Calculated properties

Q: What does transition-state theory on ωB97M-V//r2SCAN+rVV10 give for the reaction Ru(dmpd)* + H2 → RuH* + Hdmpd on methylated amorphous SiO2 (a model of SiOCH), with 2.8 Si-CH3 and 1.4 OH per nm², carrying the product of O-H* + Ru(dmpd)2 → O-Ru(dmpd)* + Hdmpd (1.45 nm² cell, gas at 10 Pa) (remark: not checked against measurements; one patch of a glass that a learned potential made; the precursor's own reaction is doubtful; the slab may have a lower form)?
A: The Arrhenius activation energy of desorption of the gaseous product (250 °C) is 3.00 eV and the log10 of the rate constant of desorption of the gaseous product in s⁻¹ (250 °C) is -8.0.

Q: What does transition-state theory on r2SCAN+rVV10 give for the reaction C6H15OSi* + H2O → C6H16OSi + OH* at a full inhibitor layer of butyl(dimethylamino)dimethylsilane (bound by SiMe2(nBu)(NMe2) + H* → SiC6H15* + C2H7N; 2.5 per nm²) on a-HfO2 (6.7 OH/nm²) (supercell area 1.19 nm², p_gas = 10 Pa) (remark: this method missed its lab check on layers' densities and losses; one patch of a glass that a learned potential made; other bonds change too)?
A: The Arrhenius activation energy of desorption of the gaseous product (250 °C) is 1.11 eV, the log10 of the prefactor of desorption of the gaseous product in s⁻¹ (250 °C) is 19.6 and the log10 of the rate constant of desorption of the gaseous product in s⁻¹ (250 °C) is 9.0.

Task: estimate the transition-state theory on r2SCAN+rVV10 result for the reaction N-H* + Ru(EtCp)2 → N-Ru(EtCp)* + EtCpH (Ru(EtCp)2 = bis(ethylcyclopentadienyl)ruthenium) at a full inhibitor layer of (3-aminopropyl)triethoxysilane (bound by APTES → SiC9H22NO3* + H*; 1.7 per nm²), less one molecule per cell, on a-Si3N4 with 4.3 NH2/nm² and 4.3 NH/nm² (supercell area 1.16 nm², p_gas = 10 Pa) (remark: not checked against measurements; its edge-sharing tetrahedra may be unusually reactive; one patch of a glass that a learned potential made; the separated products may be too high; the slab has a lower form; with estimated vibrations).
Answer: Arrhenius activation energy of desorption of the gaseous product (250 °C) 0.95 eV, log10 of the prefactor of desorption of the gaseous product in s⁻¹ (250 °C) 18.4 and log10 of the rate constant of desorption of the gaseous product in s⁻¹ (250 °C) 9.3

Q: What does transition-state theory on optB88-vdW//r2SCAN+rVV10 give for the reaction N-H* + HfCl4 → N-HfCl3* + HCl at a full inhibitor layer of butanethiol (bound by BuSH + NH2* → C4H9S* + NH3; 3.4 per nm²), less one molecule per cell, on NH2/H-terminated Si(100)-(2×1) (one of each per dimer, all NH2 on the same side of the dimer row) (supercell area 1.18 nm², p_gas = 10 Pa) (remark: not checked against measurements; with estimated vibrations)?
A: The Arrhenius activation energy of desorption of the gaseous product (250 °C) is 0.30 eV and the log10 of the rate constant of desorption of the gaseous product in s⁻¹ (250 °C) is 11.7.